First-principles data

With MACE-MPA-0 (machine-learned potential), we obtain for Hg4SeTe3 [R3m] (-4.5% biaxial strain in the (0001) plane) a strain energy of 34.05 meV atom⁻¹ and an average in-plane stress (tensile positive) of -3.524 GPa.

Calculations on WMoN2 [P-3m1] (+1% biaxial strain in the (0001) plane) with PET-OMat-S (machine-learned potential) yield a strain energy of 4.133 meV atom⁻¹ and an average in-plane stress (tensile positive) of 6.411 GPa.

With rigid-ion Morse (force field), we obtain for MgZnO2 [R-3m] (-1.5% uniaxial strain along [11-20]) a strain energy of 1.834 meV atom⁻¹ and an axial stress under uniaxial loading (tensile positive) of -4.266 GPa.

Calculations on ScGaN2 [R-3m] (-3% uniaxial strain along [11-20]) with DFT-PBEsol yield a strain energy of 9.842 meV atom⁻¹ and an axial stress under uniaxial loading (tensile positive) of -10.58 GPa.

With DFT-PBEsol, we obtain for SiGe [P-6m2] (-1.5% biaxial strain in the (10-10) plane) a strain energy of 5.912 meV atom⁻¹ and an average in-plane stress (tensile positive) of -2.983 GPa.

With PET-OMat-S (machine-learned potential), we obtain for In2GaAlAs4 [Pmm2] (+1% biaxial strain in the (100) plane) a strain energy of 1.863 meV atom⁻¹ and an average in-plane stress (tensile positive) of 1.115 GPa.

Calculations on CrVO3 [R32] (-2% biaxial strain in the (0001) plane) with MACE-MPA-0 (machine-learned potential) yield a strain energy of 8.668 meV atom⁻¹ and an average in-plane stress (tensile positive) of -6.735 GPa.

Calculations on silicon-III (-1.5% biaxial strain in the (001) plane) with EDIP (force field) yield a strain energy of 1.620 meV atom⁻¹ and an average in-plane stress (tensile positive) of -0.966 GPa.

With Tersoff (force field), we obtain for Ge5Si [P3m1] (+1.5% biaxial strain in the (11-20) plane) a strain energy of 5.473 meV atom⁻¹ and an average in-plane stress (tensile positive) of 2.569 GPa.

Calculations on rock-salt InSb [Fm-3m] (+1.5% biaxial strain in the (001) plane) with DFT-r2SCAN (remark: doubtful) yield a strain energy of 4.632 meV atom⁻¹.

Calculations on C15 LuAl2 (+1.5% biaxial strain in the (001) plane) with PET-MAD-S 1.6 (machine-learned potential) yield a strain energy of 4.928 meV atom⁻¹ and an average in-plane stress (tensile positive) of 2.733 GPa.

With PET-MAD-S 1.6 (machine-learned potential), we obtain for a sheet of SnGeO4 (+1.6% uniaxial strain along a shortest lattice vector, other dimensions held) a strain energy of 3.090 meV atom⁻¹ and a σ_2D (uniaxial, tensile positive) of 2.275 N/m.